Simulation summary

Q: What does HISS give for V_O with added N near the a-Al2O3/a-InGaZnO4 interface (0.2 Å deep in a-InGaZnO4, measured from interface 1) (remark: one site in one model; one charge is only metastable; the glass itself may hold the carrier; the defect moves or rebonds away from this site; includes a wider rearrangement of the stack; its depth differs with its charge; the same calculation in HSE06 missed its lab check)?
A: The (+4/+3) charge transition level above the VBM of amorphous InGaZnO4 is 3.87 eV.

Q: What does HSE06 hybrid DFT give for In on Si's site near the interface of amorphous SiO2 on amorphous InGaZnO4 (model 2) (3.0 Å into the amorphous SiO2 from interface 1, at a site bonded to 4 O) (remark: one site in one model; a metastable level; involves a charge at which the stack's own anions bond to each other; this method missed its lab check)?
A: The (+1/0) charge transition level above the VBM of amorphous InGaZnO4 is 0.99 eV, the thermodynamic transition level (+1/0), energy below the conduction band minimum of amorphous InGaZnO4 is 1.63 eV, the (+1/0) charge transition level above the VBM of amorphous SiO2 is 2.30 eV and the thermodynamic transition level (+1/0), energy below the conduction band minimum of amorphous SiO2 is 5.17 eV.